Relaxed structures from a DFT study of the reaction C6H13S* → C6H13* + S* at a full inhibitor layer of hexanethiol (bound by HexSH → C6H13S* + ½ H2; 5.9 per nm²) on bare Mo(110)

They can include metastable forms and reference structures, such as a clean host or a free molecule. Learned potentials proposed many of the starting structures, and made any amorphous part.

A slab (C54H117Mo88S9), relaxed in r2SCAN+rVV10 with the first 44 atoms held:
268
Lattice="12.9631 0 0 -6.1003 11.8623 0 0 0 32.5" pbc="T T F"
Mo 6.482 0 6
Mo 9.15 0.539 6
Mo 11.819 1.078 6
Mo 1.525 1.618 6
Mo 4.194 2.157 6
Mo 6.863 2.696 6
Mo 9.532 3.235 6
Mo -0.762 3.774 6
Mo 1.906 4.314 6
Mo 4.575 4.853 6
Mo 7.244 5.392 6
Mo -3.05 5.931 6
Mo -0.381 6.47 6
Mo 2.288 7.01 6
Mo 4.957 7.549 6
Mo 7.625 8.088 6
Mo -2.669 8.627 6
Mo 0 9.166 6
Mo 2.669 9.706 6
Mo 5.338 10.245 6
Mo -4.957 10.784 6
Mo -2.288 11.323 6
Mo 0 0 8.223
Mo 2.669 0.539 8.223
Mo 5.338 1.078 8.223
Mo 8.007 1.618 8.223
Mo 10.676 2.157 8.223
Mo 0.381 2.696 8.223
Mo 3.05 3.235 8.223
Mo 5.719 3.774 8.223
Mo 8.388 4.314 8.223
Mo -1.906 4.853 8.223
Mo 0.763 5.392 8.223
Mo 3.431 5.931 8.223
Mo 6.1 6.47 8.223
Mo 8.769 7.01 8.223
Mo -1.525 7.549 8.223
Mo 1.144 8.088 8.223
Mo 3.813 8.627 8.223
Mo 6.482 9.166 8.223
Mo -3.813 9.706 8.223
Mo -1.144 10.245 8.223
Mo 1.525 10.784 8.223
Mo 4.194 11.323 8.223
Mo 9.16 0.515 10.437
Mo 4.217 2.127 10.442
Mo -0.738 3.75 10.437
Mo 4.56 4.867 10.441
Mo 7.268 5.373 10.42
Mo -0.395 6.491 10.435
Mo 2.303 6.995 10.423
Mo 7.615 8.107 10.442
Mo -2.654 8.621 10.428
Mo 5.352 10.236 10.445
Mo 11.824 1.085 10.463
Mo 1.537 1.62 10.453
Mo 6.876 2.694 10.466
Mo 9.523 3.235 10.473
Mo 1.918 4.311 10.46
Mo -3.049 5.931 10.452
Mo 4.947 7.549 10.452
Mo -0.012 9.17 10.462
Mo 2.66 9.713 10.452
Mo -4.97 10.792 10.468
Mo -2.287 11.335 10.461
Mo 0.401 11.857 10.457
Mo 6.103 6.478 12.549
Mo 12.96 0.001 12.598
Mo 7.981 1.653 12.617
Mo 10.682 2.134 12.644
Mo 3.031 3.268 12.588
Mo 5.719 3.806 12.571
Mo -1.881 4.878 12.551
Mo 0.76 5.429 12.572
Mo 8.747 7.052 12.561
Mo 1.12 8.097 12.57
Mo 3.78 8.644 12.563
Mo -3.834 9.732 12.582
Mo -1.161 10.254 12.59
Mo 4.154 11.357 12.616
Mo 2.675 0.552 12.682
Mo 5.279 1.093 12.673
Mo 0.344 2.704 12.694
Mo -1.542 7.542 12.743
Mo 6.454 9.157 12.724
Mo 1.517 10.802 12.702
Mo 8.434 4.375 12.761
Mo 3.459 5.969 12.77
S 7.128 3.053 14.394
S 2.108 4.549 14.393
S 9.878 5.853 14.376
S 4.876 7.36 14.401
S -0.196 8.802 14.446
S -5.186 10.307 14.485
S 2.833 11.638 14.638
S 3.917 1.208 14.705
S -1.053 2.649 14.715
H 11.684 0.356 15.534
H 2.645 9.415 15.616
H -2.349 10.805 15.603
H 7.787 8.272 15.735
H -0.108 6.878 15.831
H 5.027 5.551 15.908
C 11.988 1.303 15.988
H 2.052 2.853 16.005
C 2.907 10.394 16.025
C -2.09 11.777 16.032
H 7.276 1.482 16.123
C 2.17 3.93 16.14
H 10.15 4.226 16.051
C 10.061 5.311 16.142
C 5.05 6.626 16.106
C -0.052 7.939 16.092
C 7.895 9.31 16.062
C 7.262 2.571 16.176
H 0.071 1.222 16.3
H 3.954 10.37 16.342
H 6.057 6.893 16.435
H 0.965 8.152 16.433
H -4.04 9.456 16.406
H -1.045 11.745 16.358
H 8.247 2.906 16.506
H 3.192 4.111 16.482
H -1.931 5.695 16.462
H 5.184 2.884 16.609
H 0.141 4.406 16.64
H 7.981 5.455 16.654
H 3.001 6.882 16.683
H -2.088 8.162 16.734
H 5.879 9.556 16.738
H 2.048 0.29 16.801
H 10.05 1.727 16.771
H 0.953 10.815 16.795
C 11.083 1.71 17.139
C 6.154 3.053 17.091
C 1.133 4.468 17.103
C 8.954 5.712 17.091
C 3.999 7.044 17.111
C -1.079 8.343 17.126
C 6.894 9.701 17.126
C 1.992 10.841 17.15
C 3.084 0.335 17.161
H 8.955 6.796 17.244
H 6.243 4.128 17.275
H 1.322 5.522 17.333
H 4.083 8.115 17.315
H -1.007 9.419 17.317
H 6.992 10.769 17.346
H 8.309 0.027 17.388
H 3.275 1.389 17.4
H 11.324 2.739 17.434
H 0.937 2.588 18.123
H 4.801 11.651 18.109
H 6.073 1.215 18.199
H 4.005 5.185 18.197
H -0.957 6.496 18.231
H 6.948 7.826 18.19
H 1.929 8.964 18.219
H -3.07 10.32 18.227
H 9.091 3.908 18.256
C 11.171 0.819 18.37
C 6.23 2.281 18.408
C 1.171 3.629 18.38
C 9.146 4.99 18.425
C 4.153 6.25 18.408
C -0.872 7.571 18.428
C 7.086 8.892 18.407
C 2.126 10.021 18.427
C -2.874 11.378 18.436
H 12.211 0.783 18.72
H 8.126 8.995 18.744
H 7.25 2.358 18.809
H 2.199 3.614 18.766
H 10.165 5.18 18.787
H 5.189 6.342 18.759
H 0.157 7.727 18.776
H 3.164 10.071 18.777
H -1.833 11.429 18.784
H 4.223 2.646 19.101
H -0.796 4.089 19.128
H 9.233 1.306 19.164
H 7.134 5.227 19.157
H 2.176 6.622 19.181
H -2.867 7.821 19.2
H 5.113 9.212 19.202
H 0.158 10.423 19.196
H -4.841 11.779 19.203
C 10.277 1.309 19.504
C 5.249 2.728 19.482
C 0.24 4.09 19.492
C 8.16 5.375 19.518
C 3.215 6.675 19.53
C -1.833 7.957 19.544
C 6.154 9.3 19.539
C 1.199 10.502 19.537
C -3.801 11.857 19.546
H 2.474 1.062 19.73
H 10.517 2.357 19.727
H 5.405 3.789 19.709
H 8.253 6.445 19.738
H 1.375 11.569 19.721
H 0.467 5.128 19.76
H 3.396 7.726 19.782
H -1.726 9.025 19.765
H 6.305 10.359 19.773
H 0.143 2.168 20.441
H 5.245 0.846 20.513
H 3.201 4.767 20.512
H 4.099 11.292 20.538
H 8.286 3.502 20.558
H -1.709 6.084 20.584
H 6.194 7.409 20.555
H 1.228 8.659 20.637
H -3.786 10.015 20.646
C 0.345 3.206 20.729
C 10.394 0.481 20.776
C 5.384 1.905 20.758
C 8.369 4.569 20.794
C 3.374 5.816 20.778
C -1.615 7.149 20.817
C 6.345 8.466 20.8
C 1.361 9.728 20.838
C -3.641 11.082 20.846
H 11.43 0.522 21.134
H 6.412 1.995 21.13
H 1.382 3.221 21.086
H 9.397 4.72 21.145
H 4.415 5.872 21.118
H 7.387 8.553 21.132
H -0.583 7.292 21.158
H 2.391 9.841 21.196
H -2.609 11.185 21.2
H 8.414 0.893 21.548
H 3.378 2.231 21.507
H -1.629 3.604 21.529
H 6.362 4.781 21.582
H 1.4 6.164 21.603
H -3.613 7.383 21.62
H 4.368 8.773 21.63
H -0.642 10.046 21.594
H -5.639 11.418 21.61
C 9.454 0.936 21.882
C 4.41 2.308 21.856
C -0.587 3.614 21.86
C 7.395 4.923 21.908
C 2.446 6.211 21.918
C -2.576 7.512 21.94
C 5.414 8.861 21.937
C 0.392 10.166 21.926
C -4.603 11.529 21.938
H 1.65 0.718 22.194
H 9.662 1.967 22.179
H 4.574 3.34 22.174
H -0.364 4.624 22.213
H 7.503 5.967 22.213
H -2.453 8.553 22.247
H 5.58 9.896 22.245
H 0.535 11.218 22.183
H 2.642 7.232 22.254
H 4.51 1.667 22.735
H -0.504 2.935 22.711
H 9.542 0.307 22.77
H 7.552 4.299 22.791
H 2.563 5.547 22.777
H -2.421 6.883 22.819
H 5.556 8.223 22.812
H 0.517 9.578 22.838
H -4.479 10.941 22.85

A slab (C54H117Mo88S9), relaxed in r2SCAN+rVV10 with the first 44 atoms held:
268
Lattice="12.9631 0 0 -6.1003 11.8623 0 0 0 32.5" pbc="T T F"
Mo 6.482 0 6
Mo 9.15 0.539 6
Mo 11.819 1.078 6
Mo 1.525 1.618 6
Mo 4.194 2.157 6
Mo 6.863 2.696 6
Mo 9.532 3.235 6
Mo -0.762 3.774 6
Mo 1.906 4.314 6
Mo 4.575 4.853 6
Mo 7.244 5.392 6
Mo -3.05 5.931 6
Mo -0.381 6.47 6
Mo 2.288 7.01 6
Mo 4.957 7.549 6
Mo 7.625 8.088 6
Mo -2.669 8.627 6
Mo 0 9.166 6
Mo 2.669 9.706 6
Mo 5.338 10.245 6
Mo -4.957 10.784 6
Mo -2.288 11.323 6
Mo 0 0 8.223
Mo 2.669 0.539 8.223
Mo 5.338 1.078 8.223
Mo 8.007 1.618 8.223
Mo 10.676 2.157 8.223
Mo 0.381 2.696 8.223
Mo 3.05 3.235 8.223
Mo 5.719 3.774 8.223
Mo 8.388 4.314 8.223
Mo -1.906 4.853 8.223
Mo 0.763 5.392 8.223
Mo 3.431 5.931 8.223
Mo 6.1 6.47 8.223
Mo 8.769 7.01 8.223
Mo -1.525 7.549 8.223
Mo 1.144 8.088 8.223
Mo 3.813 8.627 8.223
Mo 6.482 9.166 8.223
Mo -3.813 9.706 8.223
Mo -1.144 10.245 8.223
Mo 1.525 10.784 8.223
Mo 4.194 11.323 8.223
Mo 9.16 0.515 10.437
Mo 4.216 2.127 10.441
Mo -0.739 3.75 10.436
Mo 4.559 4.866 10.441
Mo 7.268 5.374 10.422
Mo -0.395 6.491 10.434
Mo 2.303 6.996 10.422
Mo 7.615 8.107 10.443
Mo -2.655 8.622 10.428
Mo 5.352 10.236 10.445
Mo 11.823 1.085 10.461
Mo 1.535 1.62 10.452
Mo 6.875 2.695 10.467
Mo 9.523 3.235 10.473
Mo 1.916 4.311 10.46
Mo -3.049 5.932 10.452
Mo 4.947 7.548 10.452
Mo -0.013 9.17 10.462
Mo 2.66 9.715 10.452
Mo -4.97 10.791 10.468
Mo -2.289 11.336 10.46
Mo 0.4 11.857 10.458
Mo 6.103 6.478 12.55
Mo 12.959 0.001 12.598
Mo 7.979 1.653 12.617
Mo 10.682 2.137 12.642
Mo 3.028 3.266 12.59
Mo 5.718 3.806 12.572
Mo -1.881 4.879 12.552
Mo 0.761 5.43 12.572
Mo 8.747 7.053 12.56
Mo 1.12 8.097 12.569
Mo 3.779 8.646 12.562
Mo -3.835 9.733 12.583
Mo -1.162 10.254 12.591
Mo 4.153 11.358 12.615
Mo 2.674 0.554 12.684
Mo 5.278 1.094 12.672
Mo 0.344 2.704 12.693
Mo -1.544 7.544 12.743
Mo 6.453 9.157 12.724
Mo 1.515 10.805 12.704
Mo 8.435 4.377 12.761
Mo 3.459 5.968 12.769
S 7.125 3.054 14.393
S 2.106 4.55 14.391
S 9.879 5.856 14.376
S 4.872 7.36 14.399
S -0.194 8.805 14.445
S -5.185 10.311 14.483
S 2.835 11.641 14.637
S 3.919 1.208 14.707
S -1.055 2.652 14.714
H 11.682 0.359 15.534
H 2.647 9.421 15.62
H -2.358 10.807 15.604
H 7.783 8.274 15.73
H -0.117 6.881 15.83
H 5.038 5.56 15.915
C 11.983 1.307 15.988
H 2.058 2.858 16.009
H 10.124 4.222 16.047
C 2.904 10.402 16.027
C -2.096 11.777 16.034
H 7.184 1.45 16.096
C 2.168 3.937 16.141
C 10.05 5.307 16.141
C 5.047 6.637 16.108
C -0.058 7.941 16.092
C 7.889 9.312 16.059
C 7.228 2.537 16.167
H 0.066 1.227 16.303
H 6.049 6.918 16.44
H 0.959 8.15 16.436
H -4.047 9.458 16.407
H 3.949 10.381 16.35
H -1.052 11.74 16.362
H 8.229 2.813 16.504
H 3.188 4.127 16.485
H -1.938 5.677 16.465
H 5.167 2.927 16.615
H 0.135 4.406 16.632
H 7.971 5.481 16.644
H 2.993 6.876 16.672
H -2.095 8.169 16.726
H 5.87 9.547 16.731
H 2.043 0.295 16.799
H 10.042 1.724 16.764
H 0.945 10.818 16.786
C 11.074 1.713 17.135
C 6.146 3.058 17.09
C 1.125 4.473 17.098
C 8.946 5.72 17.087
C 3.986 7.049 17.104
C -1.087 8.347 17.123
C 6.884 9.701 17.119
C 1.982 10.849 17.146
C 3.079 0.339 17.161
H 8.964 6.803 17.248
H 6.277 4.129 17.278
H 1.309 5.528 17.327
H 4.059 8.122 17.304
H -1.013 9.422 17.315
H 6.974 10.771 17.336
H 8.294 0.037 17.381
H 3.272 1.392 17.399
H 11.31 2.744 17.428
H 0.929 2.594 18.122
H 4.795 11.657 18.111
H 6.023 1.217 18.189
H 9.041 3.906 18.24
H 4.004 5.195 18.199
H -0.977 6.499 18.226
H 6.953 7.831 18.192
H 1.918 8.976 18.219
H -3.078 10.325 18.228
C 11.161 0.826 18.369
C 6.204 2.278 18.404
C 1.161 3.636 18.378
C 9.121 4.985 18.417
C 4.143 6.263 18.406
C -0.886 7.574 18.425
C 7.08 8.899 18.404
C 2.112 10.034 18.426
C -2.883 11.382 18.437
H 12.201 0.794 18.722
H 8.117 9.015 18.745
H 7.225 2.331 18.805
H 2.188 3.624 18.767
H 10.144 5.148 18.779
H 5.176 6.365 18.761
H 0.143 7.724 18.774
H 3.15 10.085 18.779
H -1.844 11.435 18.788
H 4.205 2.671 19.103
H -0.809 4.093 19.12
H 9.219 1.309 19.156
H 7.116 5.261 19.155
H 2.16 6.625 19.171
H -2.881 7.835 19.194
H 5.101 9.203 19.192
H 0.142 10.433 19.189
H -4.854 11.777 19.199
C 2.286 -0.001 19.543
C 10.263 1.318 19.498
C 5.233 2.741 19.481
C 0.226 4.098 19.486
C 8.146 5.387 19.513
C 3.198 6.685 19.523
C -1.847 7.964 19.54
C 6.139 9.302 19.532
C 1.182 10.514 19.532
H 2.454 1.068 19.723
H 10.498 2.368 19.717
H 5.403 3.8 19.705
H 8.262 6.453 19.737
H 1.355 11.582 19.716
H 0.45 5.137 19.752
H 3.372 7.738 19.772
H -1.733 9.031 19.763
H 6.28 10.364 19.763
H 0.132 2.178 20.44
H 5.22 0.86 20.513
H 8.242 3.507 20.544
H 3.189 4.781 20.511
H 4.09 11.305 20.54
H -1.737 6.087 20.575
H 6.193 7.416 20.556
H 1.211 8.672 20.633
H -3.788 10.023 20.65
C 0.331 3.217 20.725
C 10.38 0.496 20.774
C 5.363 1.918 20.758
C 8.343 4.571 20.785
C 3.357 5.831 20.774
C -1.635 7.152 20.811
C 6.334 8.475 20.797
C 1.343 9.74 20.834
C -3.653 11.092 20.847
H 11.414 0.543 21.136
H 6.391 2.004 21.13
H 1.367 3.237 21.085
H 9.374 4.704 21.135
H 4.397 5.893 21.117
H 7.374 8.572 21.131
H -0.601 7.286 21.152
H 2.372 9.854 21.193
H -2.623 11.206 21.205
H 8.394 0.901 21.538
H 3.357 2.246 21.506
H -1.645 3.611 21.521
H 6.342 4.809 21.579
H 1.381 6.174 21.594
H -3.631 7.399 21.615
H 4.353 8.773 21.619
H -0.662 10.054 21.588
H -5.657 11.412 21.601
C 9.433 0.952 21.875
C 4.39 2.325 21.854
C -0.604 3.626 21.853
C 7.378 4.935 21.904
C 2.425 6.226 21.91
C -2.593 7.519 21.935
C 5.396 8.867 21.929
C 0.372 10.177 21.921
C -4.623 11.536 21.933
H 1.618 0.728 22.184
H 9.634 1.985 22.167
H 4.553 3.358 22.168
H -0.385 4.637 22.204
H 7.502 5.976 22.212
H 2.617 7.248 22.245
H -2.462 8.559 22.244
H 5.555 9.904 22.236
H 0.512 11.229 22.178
H 4.491 1.687 22.736
H -0.52 2.95 22.707
H 9.522 0.328 22.767
H 7.528 4.305 22.783
H 2.543 5.565 22.772
H -2.442 6.887 22.813
H 5.539 8.232 22.807
H 0.498 9.589 22.833
H -4.497 10.953 22.848

A slab (C48H105Mo88S9), relaxed in r2SCAN+rVV10 with the first 44 atoms held:
250
Lattice="12.9631 0 0 -6.1003 11.8623 0 0 0 32.5" pbc="T T F"
Mo 6.482 0 6
Mo 9.15 0.539 6
Mo 11.819 1.078 6
Mo 1.525 1.618 6
Mo 4.194 2.157 6
Mo 6.863 2.696 6
Mo 9.532 3.235 6
Mo -0.762 3.774 6
Mo 1.906 4.314 6
Mo 4.575 4.853 6
Mo 7.244 5.392 6
Mo -3.05 5.931 6
Mo -0.381 6.47 6
Mo 2.288 7.01 6
Mo 4.957 7.549 6
Mo 7.625 8.088 6
Mo -2.669 8.627 6
Mo 0 9.166 6
Mo 2.669 9.706 6
Mo 5.338 10.245 6
Mo -4.957 10.784 6
Mo -2.288 11.323 6
Mo 0 0 8.223
Mo 2.669 0.539 8.223
Mo 5.338 1.078 8.223
Mo 8.007 1.618 8.223
Mo 10.676 2.157 8.223
Mo 0.381 2.696 8.223
Mo 3.05 3.235 8.223
Mo 5.719 3.774 8.223
Mo 8.388 4.314 8.223
Mo -1.906 4.853 8.223
Mo 0.763 5.392 8.223
Mo 3.431 5.931 8.223
Mo 6.1 6.47 8.223
Mo 8.769 7.01 8.223
Mo -1.525 7.549 8.223
Mo 1.144 8.088 8.223
Mo 3.813 8.627 8.223
Mo 6.482 9.166 8.223
Mo -3.813 9.706 8.223
Mo -1.144 10.245 8.223
Mo 1.525 10.784 8.223
Mo 4.194 11.323 8.223
Mo 9.165 0.517 10.432
Mo 4.552 4.856 10.441
Mo 7.27 5.374 10.413
Mo -0.391 6.482 10.438
Mo 2.297 6.992 10.433
Mo 4.958 7.556 10.433
Mo 7.626 8.107 10.448
Mo -2.655 8.624 10.426
Mo 2.661 9.72 10.437
Mo 5.356 10.236 10.446
Mo 11.82 1.084 10.453
Mo 1.532 1.616 10.456
Mo 4.204 2.128 10.453
Mo 6.871 2.688 10.453
Mo 9.528 3.244 10.483
Mo -0.744 3.761 10.459
Mo 1.919 4.305 10.491
Mo 9.905 5.922 10.466
Mo -0.004 9.177 10.451
Mo -4.969 10.784 10.47
Mo -2.282 11.335 10.46
Mo 0.395 11.861 10.454
Mo 5.708 3.81 12.542
Mo 6.112 6.478 12.525
Mo 7.998 1.63 12.61
Mo 8.777 7.04 12.575
Mo -1.534 7.607 12.638
Mo 1.141 8.13 12.573
Mo 3.77 8.648 12.557
Mo -3.834 9.728 12.594
Mo -1.141 10.274 12.6
Mo 4.164 11.348 12.617
Mo 6.842 11.848 12.61
Mo 2.661 0.553 12.655
Mo 5.285 1.107 12.684
Mo 10.673 2.133 12.65
Mo 0.334 2.659 12.67
Mo 3.009 3.25 12.684
Mo -1.875 4.899 12.662
Mo 0.759 5.447 12.651
Mo 3.475 5.982 12.706
Mo 6.456 9.137 12.73
Mo 1.521 10.818 12.684
Mo 8.376 4.319 12.759
H -0.614 5.443 13.909
S 7.018 2.957 14.373
S 2.251 4.737 14.43
S 9.595 5.637 14.413
S 4.897 7.396 14.362
S -0.227 8.758 14.451
S -5.2 10.298 14.479
S 3.841 1.304 14.647
S 2.823 11.624 14.639
S -1.034 2.649 14.711
H 11.643 0.37 15.544
H 2.504 9.402 15.584
H -2.38 10.945 15.615
H 5.02 5.568 15.829
H -0.339 6.763 15.776
H 7.859 8.288 15.76
C 3.863 0.079 16.042
C 11.944 1.316 16
C 2.793 10.365 16.013
H 6.941 1.343 16.065
C 7.051 2.425 16.148
H 9.781 3.973 16.059
C 9.815 5.059 16.149
C 4.955 6.635 16.054
C -0.218 7.812 16.063
C 7.841 9.335 16.078
H 0.014 1.239 16.345
H -2.125 5.333 16.42
H 2.844 6.737 16.368
H 0.798 7.942 16.445
H 3.824 10.294 16.372
H 4.872 0.134 16.463
H 8.062 2.631 16.504
H 5.897 6.963 16.501
H -4.147 9.584 16.506
H 5.004 2.906 16.602
H -2.256 8.141 16.65
H 5.761 9.361 16.589
H 1.822 0.22 16.662
H 9.991 1.791 16.716
H 7.787 5.441 16.733
H 0.83 10.867 16.707
C 3.762 6.94 16.93
C 6.719 9.629 17.049
C 2.812 0.435 17.077
C 11.008 1.739 17.121
C 5.993 3.009 17.063
C 8.797 5.585 17.135
C -1.251 8.272 17.069
C 1.853 10.841 17.106
H 6.161 4.078 17.221
H 3.751 8 17.203
H 6.677 10.704 17.25
H 2.835 1.516 17.264
H 8.928 6.663 17.276
H -1.128 9.345 17.258
H 8.21 0.012 17.369
H 11.274 2.754 17.442
H 3.788 5.015 17.87
H 4.597 11.677 18.047
H 1.614 8.961 18.14
H 5.911 1.193 18.213
C 3.804 6.067 18.18
H -1.266 6.432 18.199
H 6.963 7.792 18.155
H -3.098 10.469 18.208
C 11.017 0.822 18.337
H 8.795 3.78 18.298
C 6.043 2.266 18.399
C -1.117 7.504 18.384
C 6.907 8.868 18.361
C 1.892 9.995 18.372
C -3.095 11.55 18.392
C 8.943 4.853 18.466
H 1.708 6.145 18.639
H 12.042 0.724 18.714
H 4.761 6.221 18.699
H -0.088 7.6 18.749
H 2.923 9.952 18.746
H 7.048 2.369 18.829
H 9.977 4.954 18.822
H 7.877 9.139 18.796
H -2.101 11.783 18.795
H 4.838 8.861 18.95
H 4.008 2.583 19.023
H 9.094 1.431 19.09
H -3.107 7.892 19.12
H -0.054 10.546 19.108
H -5.139 11.601 19.051
H 6.956 5.25 19.186
C 2.662 6.319 19.152
C 1.948 0.019 19.437
C 5.018 2.718 19.43
C 5.81 9.123 19.386
C 10.123 1.334 19.462
H 2.662 7.373 19.456
C -2.071 7.97 19.476
C 0.983 10.532 19.47
H 1.913 1.106 19.593
H 5.127 3.792 19.617
C 7.989 5.325 19.552
H 5.763 10.194 19.612
H 10.438 2.347 19.744
H -1.899 9.035 19.674
H 1.243 11.577 19.679
H 8.161 6.388 19.756
H 2.747 4.387 20.076
C 2.744 5.435 20.389
H 6.06 7.268 20.435
H 3.714 11.294 20.406
H 5.089 0.879 20.534
H 0.836 8.675 20.534
H 7.999 3.461 20.612
H -2.056 6.119 20.565
H -3.868 10.097 20.59
C 10.128 0.44 20.694
C 5.146 1.953 20.742
C 6.005 8.335 20.674
C 8.126 4.525 20.841
C -1.918 7.186 20.774
C 1.056 9.724 20.759
C -3.917 11.177 20.766
H 0.644 5.479 20.908
H 3.709 5.606 20.884
H 11.156 0.345 21.061
H -0.889 7.29 21.135
H 6.976 8.598 21.113
H 2.086 9.742 21.136
H 6.147 2.123 21.157
H 9.149 4.628 21.222
H -2.935 11.466 21.158
H 3.928 8.277 21.284
H 3.088 2.175 21.392
C 1.612 5.667 21.377
H 8.199 1.047 21.474
H 9.044 7.548 21.53
H -0.926 10.213 21.485
H 6.993 11.134 21.452
H 6.105 4.855 21.554
H 1.61 6.699 21.741
C 4.9 8.565 21.694
C 9.234 0.952 21.814
C 4.098 2.329 21.78
C 0.108 10.224 21.84
C -4.991 11.471 21.802
C 7.133 4.937 21.919
C -2.883 7.623 21.868
H 1.037 0.681 22.003
H 4.837 9.618 21.981
H 4.182 3.381 22.064
H 0.345 11.251 22.129
H 9.557 1.938 22.157
H 1.696 5.009 22.245
H 7.29 5.973 22.228
H -2.706 8.661 22.158
H 5.062 7.98 22.602
H 9.239 0.279 22.674
H 4.201 1.729 22.686
H 0.157 9.604 22.737
H -4.787 10.967 22.749
H 7.22 4.307 22.807
H -2.78 7.005 22.762
